The reaction SiMe2(C2H4CF3)(NMe2) → C7H15F3NSi* + H* (by C-H scission; SiMe2(C2H4CF3)(NMe2) = (dimethylamino)dimethyl(3,3,3-trifluoropropyl)silane) on bare W(110) surface (simulation cell cross-section 1.13 nm²) was studied in r²SCAN+rVV10, where its Bader charge of the reacting W atom at the transition state equals 0.22 e, its Bader charge of the reacting C atom at the transition state equals -1.01 e and its Bader charge of the reacting H atom at the transition state equals -0.10 e.